DFT results

[DFT-PBEsol] TaTiAl2 [No. 139]: density of states within about 0.2 eV of the Fermi level = 0.636 states/eV per atom, mean Fermi velocity = 3.926 10⁵ m/s
[DFT-PBEsol] MnCo [No. 187]: density of states within about 0.2 eV of the Fermi level = 1.280 states/eV per atom, mean Fermi velocity = 3.181 10⁵ m/s
[DFT-PBE] C15 LaNi2, (001) biaxial strain, ε = -3%: density of states within about 0.2 eV of the Fermi level = 0.581 states/eV per atom, energy relative to the unstrained cell = 11.46 meV/atom, mean in-plane stress, positive in tension = -4.074 GPa
[DFT (LDA)] NbP [No. 225]: density of states within about 0.2 eV of the Fermi level = 0.695 states/eV per atom
[LDA+U] TiCr3O6 [No. 146], [1-100], [0001] shear strain component = +4.5%: density of states within about 0.2 eV of the Fermi level = 0.450 states/eV per atom, spin polarisation near the Fermi level = 5.65 %, largest spin moment on one atom = 3.183 μB
[vdW-DF-cx] SnPtSe4 [No. 164], (0001) biaxial strain, ε = +1.5%: density of states within about 0.2 eV of the Fermi level = 0.173 states/eV per atom, energy relative to the unstrained cell = 4.159 meV/atom, mean in-plane stress, positive in tension = 1.706 GPa
[AM05] Pt2RuNiSi4 [Pm], at 12 GPa: density of states within about 0.2 eV of the Fermi level = 0.325 states/eV per atom
[DFT-PBEsol] Fe2Co3Ni3 [No. 115]: density of states within about 0.2 eV of the Fermi level = 0.741 states/eV per atom, spin polarisation near the Fermi level = -58.13 %, largest spin moment on one atom = 2.710 μB
[revPBE] calcite-type VBO3, (0001) biaxial strain, ε = +0.5%: density of states within about 0.2 eV of the Fermi level = 0.420 states/eV per atom, spin polarisation near the Fermi level = 100 %, largest spin moment on one atom = 1.875 μB
[DFT-r2SCAN] NbMoN2 [P-6m2], +2% biaxial strain in the (0001) plane, other dimensions held: density of states within about 0.2 eV of the Fermi level = 0.520 states/eV per atom, mean Fermi velocity = 3.561 10⁵ m/s, energy relative to the unstrained cell = 20.31 meV/atom, mean in-plane stress, positive in tension = 14.94 GPa
[DFT-PBE] HfWS5 [I4mm]: density of states within about 0.2 eV of the Fermi level = 0.483 states/eV per atom
[DFT-PBE] HfZrTaSe6, atomically thin sheet: density of states within about 0.2 eV of the Fermi level = 0.305 states/eV per atom
[LDA (VWN)] fcc Re: density of states within about 0.2 eV of the Fermi level = 0.868 states/eV per atom, mean Fermi velocity = 7.390 10⁵ m/s
[DFT-PBE] YPt3B [No. 221]: density of states within about 0.2 eV of the Fermi level = 0.595 states/eV per atom
[PW91] NbN [No. 194], with the lattice vectors of ZrN: density of states within about 0.2 eV of the Fermi level = 0.339 states/eV per atom
[DFT (LDA)] ZrCo2 [Fd-3m]: density of states within about 0.2 eV of the Fermi level = 1.239 states/eV per atom
[rev-vdW-DF2] hcp Ti, (10-10) biaxial strain, ε = -1.6%: density of states within about 0.2 eV of the Fermi level = 1.062 states/eV per atom, mean Fermi velocity = 2.614 10⁵ m/s
[PW91] TiTa2Si6 [No. 21], +0.8% uniaxial strain parallel to [100]: density of states within about 0.2 eV of the Fermi level = 0.236 states/eV per atom
[DFT (LDA)] Mn3Si [No. 221], with the lattice vectors of Ni3Si: density of states within about 0.2 eV of the Fermi level = 1.216 states/eV per atom, spin polarisation near the Fermi level = 36.11 %, largest spin moment on one atom = 1.313 μB [expt.: unstrained Mn3Si (DO3, Fm-3m): ordered moment 0.19 μB (for Mn, A,C site)]
[DFT-r2SCAN] L10 CuNi, +3% uniaxial strain parallel to [100] (remark: doubtful): density of states within about 0.2 eV of the Fermi level = 1.094 states/eV per atom
[PW91] Li2InSi [No. 194], 2 GPa (remark: doubtful): density of states within about 0.2 eV of the Fermi level = 0.460 states/eV per atom
[DFT-PBEsol] AlCu [No. 2]: density of states within about 0.2 eV of the Fermi level = 0.214 states/eV per atom
[DFT-PBEsol] Au [No. 139]: density of states within about 0.2 eV of the Fermi level = 0.284 states/eV per atom, mean Fermi velocity = 13.71 10⁵ m/s, elastic constant C11 = 159.5 GPa, elastic constant C12 = 164.9 GPa, elastic constant C13 = 163.6 GPa, elastic constant C33 = 237.6 GPa
[DFT-PBE] MnMo3P4 [No. 187], 5 GPa: density of states within about 0.2 eV of the Fermi level = 0.480 states/eV per atom, spin polarisation near the Fermi level = -2.99 %, largest spin moment on one atom = 0.502 μB
[DFT-PBE] Zr2CoAg [No. 38]: density of states within about 0.2 eV of the Fermi level = 0.868 states/eV per atom, mean Fermi velocity = 2.131 10⁵ m/s
[DFT-r2SCAN] NbMoSe2Te2 [P3m1]: density of states within about 0.2 eV of the Fermi level = 0.531 states/eV per atom
[DFT (LDA)] stannite-type Cu2ZnGeTe4, (001) biaxial strain, ε = +2.4% (remark: doubtful): density of states within about 0.2 eV of the Fermi level = 0.093 states/eV per atom
[r2SCAN+rVV10] WReS2Se2 [No. 187]: density of states within about 0.2 eV of the Fermi level = 0.439 states/eV per atom
[PW91] InGaSbBi [No. 160]: density of states within about 0.2 eV of the Fermi level = 0.094 states/eV per atom
[BLYP] RuNbO4 [No. 65], 10 GPa: density of states within about 0.2 eV of the Fermi level = 0.650 states/eV per atom
[DFT-r2SCAN] TiTe2, sheet (remark: doubtful): density of states within about 0.2 eV of the Fermi level = 0.368 states/eV per atom
[DFT-PBEsol] AgNiSn2 [No. 164]: density of states within about 0.2 eV of the Fermi level = 0.422 states/eV per atom, mean Fermi velocity = 7.789 10⁵ m/s